{"formula": "Mn₂Fe₃Ge₃", "sg": "Cmcm", "xc": "r2SCAN", "theoretical electronic band gap [eV]": 0.00}
{"formula": "cubic germanium telluride", "experimental value": "GeTe (R3m): optical gap = 0.8 eV (crystalline, approximate absorption edge, probably Burstein-shifted above the true gap)", "xc": "HSE06", "theoretical electronic band gap [eV]": 0.42}